First-principles data

Formula  Symmetry  System  Functional  Occupied surface-state level above the bulk VBM [eV]  Mean in-plane tensile surface stress [N/m]
monoclinic GaAlO3  C2/m  (001) surface, ending in O over Al  r²SCAN  1.44  -1.2
K2Na3SiP3(001) slab  Pnma, No. 62  top layer Na, then P  r2SCAN+rVV10  0.19  0.1